Compound  Symmetry  Method  Crystal density [g/cm³]  Signed distance to the hull of all other phases (positive above) [meV/atom]  Cohesive energy [eV per atom]
CdIn2GeN4  Pmn21  r²SCAN  6.81  -3  3.72